- NiV2Te2O10 in P-1, at 600 K: r2SCAN+U lattice thermal conductivity 2.4 W/(m K), isotopically pure lattice thermal conductivity 2.4 W/(m K), lattice thermal conductivity in 100 nm grains 2.1 W/(m K), lattice thermal diffusivity 0.75 mm²/s, isochoric heat capacity 3.18 MJ/(m³ K), heat capacity weighted anharmonic linewidth percent of frequency 4.6